First-principles data

At the DFT-PBE level, intermetallic V3Mn3Ga5 (space group P6_3/mmc, #194) shows a largest spin moment on one atom of 2.670 μB.
According to SevenNet-l3i5 (machine-learned potential), Li2MgGeO4 (space group C2/m) has a bulk modulus of 110 GPa.